Calculated properties

When an O atom (neighbours Ga at 1.82 Å (which has 4 O), Ga at 1.95 Å (5 O), Ga at 1.96 Å (4 O); 3.38 Å from the defect) at an O vacancy holding one H (charge -1; as H on metal; the missing O was bonded to 2 Ga and 1 Zn; nearest metals Ga at 1.6 Å, Ga at 1.6 Å, Zn at 2.3 Å, Ga at 2.9 Å and Ga at 3.1 Å) in non-crystalline Ga-Zn oxide of metal composition Ga:Zn = 5:1 is calculated with DFT-r2SCAN (remark: such values missed their lab check; a learned potential made the glass; metals trap two of the electrons), the ¹⁷O quadrupolar coupling constant C_Q is 5.62 MHz and the electric field gradient asymmetry parameter is 0.31.